Simulation summary

Compound  Symmetry  Case  Theory  Remark  Result
layered alpha-lithium aluminate  -  (0001) biaxial strain, ε = -1%  rigid-ion Morse (force field)  without LO-TO splitting  highest Γ-point phonon frequency 860 cm-1
In2AlP3  P3m1  -  PET-MAD-S 1.6+D3(BJ) (machine-learned potential)  -  average volume per atom 24 Å^3/atom
Nb2WVO8  Cmm2  -  PET-OMat-S (machine-learned potential)  not the ground state; doubtful: it relaxed to a cell whose proportions differ from the given one's by over 8%  average volume per atom 12 Å^3/atom
LiScSe2  Imma  -  DFT-LDA  -  conduction-band effective mass 0.39 m₀